DFT results

Q: What does r2SCAN meta-GGA give for Ge3Si [C2/m] (under uniaxial strain of +1% in the [100] direction) (remark: doubtful)?
A: The effective mass of electrons is 0.15 m0.

Task: estimate the rVV10 result for C6H6N2O4S [Cc] (+1.5% shear deformation between [001] and [010]) (remark: doubtful: the cell isn't fully relaxed).
Answer: effective mass of electrons 5.95 m0